Computed values

Compound & Case & Theory & Remark & Maximum bond angle θ(O-Zr-O) [°] \\
\hline
gaseous Zr(iPr)(OMe)3⁻ & doublet, anion of: isopropyltrimethoxozirconium & ωB97X-D3(BJ) & the ion is at best metastable & 158 \\